Simulation summary

At the r²SCAN level, O-site C adjacent to the O vacancy in monoclinic HfO2 (in the lowest form on its migration path) (remark: not checked against measurements) shows a relaxation volume of the defect with charge 0 of 5.4 Å^3.

According to r²SCAN, an O atom (bonded to 2 In and 1 Ga at 1.85 to 2.17 Å) in amorphous InGaZnO4 (defect-free, quenched sample 5) (remark: such values missed their lab check; a learned potential made the glass) has a nuclear quadrupole coupling constant C_Q of ¹⁷O of 4.97 MHz and an EFG asymmetry parameter η of 0.33.